With the study of adsorption in HSE06 (starting from r2SCAN's structures), we obtain for rock-salt BaO(100) surface an adsorption energy of F by HSE06 of 0.62 eV. Calculations on the (001) surface of SrBe4O5 (C2) with the study of adsorption in HSE06 (starting from r2SCAN's structures) yield an adsorption energy of F by HSE06 of 1.95 eV. With the study of adsorption in HSE06 (starting from r2SCAN's structures), we obtain for the (11-20) surface of CaCdHf2O6 (R-3) an adsorption energy of F by HSE06 of 0.25 eV. With the study of adsorption in HSE06 (starting from r2SCAN's structures), we obtain for the (0001) surface of calcium yttrium oxide (Ca6Y2O9) (No. 164) an adsorption energy of F by HSE06 of 2.20 eV. Calculations on the (0001) surface of calcium zirconium oxide (CaZrO3) (No. 148) (slab: large) with the study of adsorption in HSE06 (starting from r2SCAN's structures) yield an adsorption energy of F by HSE06 of 1.67 eV. Calculations on the (0001) surface of calcium lutetium oxide (Ca6Lu2O9) (No. 164) with the study of adsorption in HSE06 (starting from r2SCAN's structures) yield an adsorption energy of F by HSE06 of 2.24 eV. Calculations on the (001) surface of BaGa2ZrO6 (P-1) with the study of adsorption in HSE06 (starting from r2SCAN's structures) yield an adsorption energy of F by HSE06 of 2.35 eV. Calculations on orthorhombic CaHfO3(001) surface (slab: large) with the study of adsorption in HSE06 (starting from r2SCAN's structures) yield an adsorption energy of F by HSE06 of 0.48 eV. Calculations on the (101) surface of strontium gallium oxide (Sr5Ga6O14) (No. 14) with the study of adsorption in HSE06 (starting from r2SCAN's structures) yield an adsorption energy of F by HSE06 of 1.17 eV. With the study of adsorption in HSE06 (starting from r2SCAN's structures), we obtain for ordered Ga0.5Al1.5O3(100) surface (No. 11) an adsorption energy of F by HSE06 of 2.88 eV.